Calculated properties

Calculations on KNaPH [P3m1] with PET-OMat-S (machine-learned potential) yield a formation energy of -0.3 eV/atom.
With MACE-MPA-0 (machine-learned potential), we obtain for BaPtGe2 [R-3m] a formation energy of -0.7 eV/atom.
With MACE-MPA-0 (machine-learned potential), we obtain for Ni2Co3Cu3Al2 [Pm] a formation energy of 0.0 eV/atom.
Calculations on InB4AsPSb3 [P1] with r2SCAN meta-GGA yield a formation energy of 0.3 eV/atom.
Calculations on CsLaGe2O6 [P4/mmm] with SevenNet-0 (machine-learned potential) yield a formation energy of -2.0 eV/atom.
Calculations on Al6N2P3Sb [Pm] with OFR2 (remark: doubtful: it includes the strain energy of another functional's geometry) yield a formation energy of -0.6 eV/atom.
With r2SCAN meta-GGA, we obtain for Co3Rh2PtNi2 [Cm] a formation energy of 0.0 eV/atom.
Calculations on 75R-SiC [R3m] with DFT (PBEsol) yield a formation energy of -0.3 eV/atom. When SiC (cubic, beta, F-43m) is measured, the formation enthalpy is -65.3 kJ/mol (298.15 K).
With SevenNet-l3i5+D3(BJ) (machine-learned potential), we obtain for HfTiZrS3Se3 [R3] a formation energy of -1.4 eV/atom.
With PET-OMat-S (machine-learned potential), we obtain for Mn5Ga2Sn [I-4m2] (remark: not the ground state) a formation energy of 0.0 eV/atom.
With SevenNet-l3i5 (machine-learned potential), we obtain for Sc2FeAl4Ga2 [I4/mmm] a formation energy of -0.5 eV/atom.
With DFT (PBEsol), we obtain for In2Ga5As5Sb2 [R3m] a formation energy of -0.2 eV/atom.